r2SCAN meta-GGA predicts that β-Mn2GeO4 has a Weiss temperature θ_W of -388 K. Experiment gives Mn2GeO4 (orthorhombic, Pnma) a Curie-Weiss temperature of -162 K. r2SCAN meta-GGA predicts that Au1 Mg8 Zn2 [Immm] has a V_zz at the Au nucleus of -8.63 ×10²¹ V/m², an Au-site field-gradient asymmetry parameter of 0.25, an absolute value of eQV_zz/h at the gold nucleus of 114 MHz and a highest Au NQR frequency of 57.7 MHz. r2SCAN meta-GGA gives Cu2 Ge4 Hf1 V1 [P4mm] an average spin moment m_s per V site including the moments it induces of 0.07 μB. r²SCAN+U gives Fe1 O4 Rb2 [Pnma] an energy above hull (E_hull) of 60 meV/atom. r²SCAN with spin–orbit coupling predicts that Zr3VTe8 [C2/m] has an orbital moment μ_L of V for b-axis magnetisation of -0.026 μB. r²SCAN+rVV10 predicts that As1 In3 Se3 [Cm] has a u_rms(Se) along a at 298 K of 0.127 Å, a r.m.s. amplitude of vibration of selenium parallel to the b axis at 298 K of 0.160 Å and an rms thermal displacement of Se atoms parallel to c at 298 K of 0.130 Å. r2SCAN meta-GGA predicts that the Mössbauer hyperfine parameters of 197Au in Au1 La2 Pd3 [Fmmm] has a ΔE_Q(Au) of 3.27 mm/s, a V_zz at the Au nucleus of 30.1 ×10²¹ V/m² and an Au-site field-gradient asymmetry parameter of 0.40. HSE06 with spin–orbit coupling gives electrons in 51R-SiC [R3m] a maximum S²σ/τ at 300 K of 12 ×10¹⁰ W/(m K² s), a maximum S²σ/τ at 600 K of 34 ×10¹⁰ W/(m K² s) and a maximum S²σ/τ at 900 K of 57 ×10¹⁰ W/(m K² s).